First-principles data

Task: estimate the PBEsol result for ceria (CeO2) [Fm-3m, No. 225] (-3% biaxial strain parallel to (110)).
Answer: lowest optical-branch frequency at the BZ center (negative for an imaginary mode) 283.5 cm-1, average ε_∞ 7.621 and long-wavelength refractive index n_∞ averaged over polarisation directions 2.761
As measured, unstrained CeO2 (fluorite, Fm-3m) has an electronic permittivity of 5.31 and a refractive index of 2.2 (infrared).

Task: estimate the PBEsol result for Al5P4Sb [R3m].
Answer: lowest optical-branch frequency at the BZ center (negative for an imaginary mode) 47.41 cm-1

Task: estimate the r2SCAN result for Ga5PSb4 [I-4, No. 82].
Answer: lowest optical-branch frequency at the BZ center (negative for an imaginary mode) 74.95 cm-1, lattice thermal conductivity (κ_xx + κ_yy + κ_zz)/3 at 300 K 18.78 W/mK, lattice thermal conductivity perpendicular to the c axis at 300 K 18.77 W/mK, phonon thermal conductivity along the c-axis at 300 K 18.79 W/mK and direction-averaged lattice contribution to the thermal conductivity at 300 K with every element isotopically pure 19.11 W/mK

Task: estimate the PBEsol result for KSeO2F [P21/m, No. 11] (uniaxial [100] strain of +1.6%).
Answer: lowest optical-branch frequency at the BZ center (negative for an imaginary mode) 46.04 cm-1